{"compound": "MnCr2S4", "space_group": "I41/amd", "method": "SCAN", "calculated energy separation between the highest filled and lowest empty states [eV]": 0.189}
{"compound": "Ge3Si11", "space_group": "R3m", "system": "neutral Ge vacancy (next to 4 Ge), 42-atom cell", "method": "DFT (PBEsol)", "calculated energy separation between the highest filled and lowest empty states [eV]": 0.000}
{"compound": "hexagonal SnC", "space_group": "P6₃mc", "system": "N_C center (site 2 of 2), 25% N substitution", "method": "DFT (PBE)", "calculated energy separation between the highest filled and lowest empty states [eV]": 0.000}
{"compound": "trigonal In₂Ga₂Se₃Te", "space_group": "P3m1", "system": "I_Se center (site 3 of 3), 1 of 12 replaced", "method": "PBE+D3", "calculated energy separation between the highest filled and lowest empty states [eV]": 0.000}
{"compound": "rhombohedral ordered Cd₀.₆Hg₀.₄S", "space_group": "R3m", "system": "Bi_S center (site 1 of 5), 5% Bi substitution", "method": "DFT (PBEsol)", "remark": "doubtful: the moment doesn't fit the electron count, so bands are partly filled on this k-mesh", "calculated energy separation between the highest filled and lowest empty states [eV]": 0.000}
{"compound": "orthorhombic GaAlAsBi", "space_group": "I2₁2₁2₁", "system": "biaxial ε∥ = +2% on (001) ≡ {001}_tet", "method": "DFT (r2SCAN)", "calculated energy separation between the highest filled and lowest empty states [eV]": 0.030}
{"compound": "monoclinic Cd₂Sn₂AsP₃", "space_group": "C2", "system": "Se_P center (site 1 of 2), 16.7% Se substitution", "method": "DFT (PBE)", "calculated energy separation between the highest filled and lowest empty states [eV]": 0.000}
{"compound": "trigonal MgCdZnO₃", "space_group": "P3m1", "method": "DFT (PBEsol)", "calculated energy separation between the highest filled and lowest empty states [eV]": 0.044}
{"compound": "rhombohedral In₂Ga₂As₃Sb", "space_group": "R3m", "method": "DFT-LDA", "calculated energy separation between the highest filled and lowest empty states [eV]": 0.000}
{"compound": "orthorhombic HfTiSi₂O₈", "space_group": "Cmmm", "system": "neutral Fᵢ center, 24-site supercell", "method": "PBE0", "calculated energy separation between the highest filled and lowest empty states [eV]": 2.498, "total spin magnetic moment of the cell [Bohr magnetons]": 1, "largest single-site spin moment (m_max) [Bohr magnetons]": 0.411}
{"compound": "trigonal In₆As₅N", "space_group": "P31m", "method": "DFT-LDA", "calculated energy separation between the highest filled and lowest empty states [eV]": 0.000}
{"compound": "tetragonal Ba₂ZrSnO₆", "space_group": "P4/mmm", "system": "neutral v_Ba center, 30-site supercell", "method": "DFT (PBEsol)", "calculated energy separation between the highest filled and lowest empty states [eV]": 0.000}
{"compound": "monoclinic Ga₂AlAs₃", "space_group": "Pm", "system": "neutral v_As center (site 5 of 6), 24-site supercell", "method": "RPBE", "calculated energy separation between the highest filled and lowest empty states [eV]": 0.000}
{"compound": "rhombohedral MnNiTi₂O₆", "space_group": "R3", "method": "HSEsol", "calculated energy separation between the highest filled and lowest empty states [eV]": 2.527, "largest single-site spin moment (m_max) [Bohr magnetons]": 4.055}
{"compound": "trigonal TiSnS₃Se", "space_group": "P3m1", "method": "PBE+D3(BJ)", "calculated energy separation between the highest filled and lowest empty states [eV]": 0.070}
{"compound": "trigonal Pb₃SSeTe", "space_group": "P3m1", "system": "Bi_Pb center (next to 3 S and 3 Se), 1 of 12 replaced", "method": "DFT-LDA", "calculated energy separation between the highest filled and lowest empty states [eV]": 0.000}
{"compound": "trigonal Ga₃As₂Sb", "space_group": "P3m1", "system": "Si_Sb center (site 2 of 2), 1 of 6 replaced", "method": "DFT (PBE)", "calculated energy separation between the highest filled and lowest empty states [eV]": 0.000}
{"compound": "trigonal W₂Mo₂S₃Se₅", "space_group": "P3m1", "system": "In_W center (next to 6 Se), 1 of 6 replaced", "method": "revPBE", "calculated energy separation between the highest filled and lowest empty states [eV]": 0.000}
{"compound": "monoclinic CsK₅Cl₆", "space_group": "C2/m", "system": "Te_Cl center (next to 6 K), 8.33% Te substitution", "method": "HSE06@PBE", "calculated energy separation between the highest filled and lowest empty states [eV]": 1.264}
{"compound": "trigonal ordered InAs₀.₅Sb₀.₅", "space_group": "P3m1", "method": "HSEsol", "calculated energy separation between the highest filled and lowest empty states [eV]": 0.189}
{"compound": "trigonal Mg₄AsBr₃Cl₂", "space_group": "P31m", "system": "Se_Br center, 1 of 9 replaced", "method": "HSE06@PBE", "calculated energy separation between the highest filled and lowest empty states [eV]": 1.464, "total spin magnetic moment of the cell [Bohr magnetons]": 1, "largest single-site spin moment (m_max) [Bohr magnetons]": 0.214}
{"compound": "trigonal ordered GaTe₀.₂₅Se₀.₇₅", "space_group": "P3m1", "system": "Sb_Se center (site 6 of 6), 1 of 18 replaced", "method": "DFT-LDA", "calculated energy separation between the highest filled and lowest empty states [eV]": 0.000}
{"compound": "triclinic Fe₂PdNiSb₁₂", "space_group": "P1̄", "system": "neutral v_Fe center (site 2 of 2), 32-site supercell", "method": "DFT (PBEsol)", "calculated energy separation between the highest filled and lowest empty states [eV]": 0.000}
{"compound": "monoclinic ordered In₀.₆Ga₀.₄As", "space_group": "Cm", "system": "neutral v_Ga center (site 2 of 2), 30-site supercell", "method": "vdW-DF-cx", "calculated energy separation between the highest filled and lowest empty states [eV]": 0.000}